Computed values

We ran r²SCAN on LiHf2Al5 (space group Pbam) and found that its D_calc is 6.20 g/cm^3, its formation energy ΔEcp relative to the most competing phases is 38 meV per atom, its cohesive energy (E_coh) is 4.45 eV per atom and its total density of states (TDOS) at EF is 0.25 per eV per atom. We ran r²SCAN on MoTa₁₁Si₂₄ (space group C2) and found that its D_calc is 8.89 g/cm^3, its formation energy ΔEcp relative to the most competing phases is 7 meV per atom, its cohesive energy (E_coh) is 6.15 eV per atom and its total density of states (TDOS) at EF is 0.34 per eV per atom. When ErSF (P4/nmm) is measured, the density is 7.63 g/cm³ (tetragonal PbFCl type, X-ray density). When ErSF (space group P4/nmm) is calculated with r²SCAN, the D_calc is 7.72 g/cm^3 and the formation energy ΔEcp relative to the most competing phases is -3 meV per atom. When Bi₂Ti₂SrO (space group P4/mmm) is calculated with PBEsol, the D_calc is 7.65 g/cm^3, the formation energy ΔEcp relative to the most competing phases is 46 meV per atom and the total density of states (TDOS) at EF is 0.60 per eV per atom. When Ir₂Cd₂O₇ (space group Fd-3m) is calculated with r2SCAN+rVV10, the D_calc is 9.33 g/cm^3, the formation energy ΔEcp relative to the most competing phases is -64 meV per atom, the cohesive energy (E_coh) is 4.52 eV per atom and the total density of states (TDOS) at EF is 0.44 per eV per atom. We ran r²SCAN on SrAg3As2 (space group C2/m) and found that its D_calc is 7.22 g/cm^3, its formation energy ΔEcp relative to the most competing phases is 29 meV per atom, its cohesive energy (E_coh) is 3.14 eV per atom and its total density of states (TDOS) at EF is 0.22 per eV per atom. When MoTaN (space group P4/nmm) is calculated with PBEsol, the D_calc is 13.27 g/cm^3, the formation energy ΔEcp relative to the most competing phases is 1 meV per atom and the total density of states (TDOS) at EF is 0.24 per eV per atom. When NiCoZr₂ (space group Fm-3m) is calculated with r²SCAN, the D_calc is 7.58 g/cm^3, the formation energy ΔEcp relative to the most competing phases is 85 meV per atom, the cohesive energy (E_coh) is 5.49 eV per atom and the total density of states (TDOS) at EF is 0.79 per eV per atom. When Tl₅Cd₂ (space group I4/mmm) is calculated with r2SCAN+rVV10, the D_calc is 11.05 g/cm^3, the formation energy ΔEcp relative to the most competing phases is 28 meV per atom, the cohesive energy (E_coh) is 2.03 eV per atom and the total density of states (TDOS) at EF is 0.46 per eV per atom. We ran r²SCAN on YZrGa3 (space group Cmcm) and found that its D_calc is 6.44 g/cm^3, its formation energy ΔEcp relative to the most competing phases is 200 meV per atom, its cohesive energy (E_coh) is 4.22 eV per atom and its total density of states (TDOS) at EF is 0.54 per eV per atom. We ran r2SCAN+rVV10 on Cu₂YTe₃ (space group C2/m) and found that its D_calc is 6.16 g/cm^3, its formation energy ΔEcp relative to the most competing phases is 58 meV per atom, its cohesive energy (E_coh) is 4.02 eV per atom and its total density of states (TDOS) at EF is 0.43 per eV per atom. We ran r²SCAN on La2Ni2Cd (space group Cmmm) and found that its D_calc is 7.34 g/cm^3, its formation energy ΔEcp relative to the most competing phases is -12 meV per atom, its cohesive energy (E_coh) is 3.99 eV per atom and its total density of states (TDOS) at EF is 0.72 per eV per atom. When AgW23N48 (space group C2) is calculated with r²SCAN, the D_calc is 5.69 g/cm^3, the formation energy ΔEcp relative to the most competing phases is 306 meV per atom, the cohesive energy (E_coh) is 5.92 eV per atom and the total density of states (TDOS) at EF is 0.16 per eV per atom. We ran r2SCAN+rVV10 on YSc2Sb (space group P42/n) and found that its D_calc is 4.83 g/cm^3, its formation energy ΔEcp relative to the most competing phases is 116 meV per atom, its cohesive energy (E_coh) is 4.55 eV per atom and its total density of states (TDOS) at EF is 0.87 per eV per atom. We ran r2SCAN+rVV10 on ZrCaTeO₆ (space group P312) and found that its D_calc is 4.84 g/cm^3, its formation energy ΔEcp relative to the most competing phases is 58 meV per atom and its cohesive energy (E_coh) is 5.65 eV per atom. When Ga₂Co₅Fe (space group P4/mmm) is calculated with r²SCAN, the D_calc is 8.84 g/cm^3, the formation energy ΔEcp relative to the most competing phases is -3 meV per atom, the cohesive energy (E_coh) is 4.42 eV per atom and the total density of states (TDOS) at EF is 0.28 per eV per atom. When Sc₂GeS (space group I4₁/amd) is calculated with r²SCAN, the D_calc is 4.16 g/cm^3, the formation energy ΔEcp relative to the most competing phases is 3 meV per atom, the cohesive energy (E_coh) is 5.26 eV per atom and the total density of states (TDOS) at EF is 0.15 per eV per atom. When Pd₁₅Sb (space group P4/mmm) is calculated with r²SCAN, the D_calc is 11.73 g/cm^3, the formation energy ΔEcp relative to the most competing phases is 4 meV per atom, the cohesive energy (E_coh) is 4.12 eV per atom and the total density of states (TDOS) at EF is 1.40 per eV per atom. When ordered KTe₀.₅Se₁.₅ (space group P2₁/c) is calculated with r²SCAN, the D_calc is 3.38 g/cm^3, the formation energy ΔEcp relative to the most competing phases is -13 meV per atom and the cohesive energy (E_coh) is 2.77 eV per atom. We ran r2SCAN+U on Mo₃ScZnO₈ (space group Cc) and found that its D_calc is 5.54 g/cm^3 and its formation energy ΔEcp relative to the most competing phases is 63 meV per atom. We ran r²SCAN on Mg₂Rb₂S₃ (space group C2/m) and found that its D_calc is 2.70 g/cm^3, its formation energy ΔEcp relative to the most competing phases is 13 meV per atom and its cohesive energy (E_coh) is 3.52 eV per atom. When Cu10Hg3Zn2Ge5S20 (space group C2) is calculated with r²SCAN, the D_calc is 5.09 g/cm^3, the formation energy ΔEcp relative to the most competing phases is 3 meV per atom and the cohesive energy (E_coh) is 3.49 eV per atom. When ordered In₀.₇₅Al₀.₂₅ (space group R-3m) is calculated with r²SCAN, the D_calc is 6.44 g/cm^3, the cohesive energy (E_coh) is 2.58 eV per atom and the total density of states (TDOS) at EF is 0.45 per eV per atom. When GaNi₂Ge₃ (space group C222₁) is calculated with r²SCAN, the D_calc is 7.73 g/cm^3, the formation energy ΔEcp relative to the most competing phases is 52 meV per atom, the cohesive energy (E_coh) is 4.15 eV per atom and the total density of states (TDOS) at EF is 0.23 per eV per atom.